We ran DFT (PBEsol) on the Pt3Ag2(10-11) surface [R-3m, rhombohedral] (9.6 Å thin film) and found that its N(E) within ~0.2 eV of E_F is 1.005 states/eV per atom.
We ran vdW-DF3-opt2 on TiMoSe4 [Cm, monoclinic] and found that its N(E) within ~0.2 eV of E_F is 0.616 states/eV per atom.
We ran BEEF-vdW on the Cu2BSe3(100) surface [Cmc2_1, orthorhombic] (11.0 Å thin film) and found that its N(E) within ~0.2 eV of E_F is 0.630 states/eV per atom.
When the K2NaCdF6(100) surface [I4/m, tetragonal] (9.0 Å thin film) is calculated with HSE06 hybrid DFT (remark: doubtful: the average over energy may be far from the value at the Fermi level itself, and can even change the other way), the N(E) within ~0.2 eV of E_F is 0.800 states/eV per atom.
We ran DFT (PBEsol) on the IrNi(10-10) surface [R-3m, rhombohedral] (6.1 Å thin film) and found that its N(E) within ~0.2 eV of E_F is 1.717 states/eV per atom.
We ran DFT-LDA on the Y2Ir3Ga(10-10) surface [P6_3/mmc, hexagonal] (14.2 Å thin film) and found that its N(E) within ~0.2 eV of E_F is 0.621 states/eV per atom.
We ran HSE06 hybrid DFT on the RuRh3(311) surface [Pm-3m, cubic] (9.1 Å thin film) and found that its N(E) within ~0.2 eV of E_F is 1.035 states/eV per atom.
When fluorite-type PtAl2 [Fm-3m] is calculated with r2SCAN+SOC, the N(E) within ~0.2 eV of E_F is 0.380 states/eV per atom and the average band velocity magnitude at E_F is 9.793 10⁵ m/s.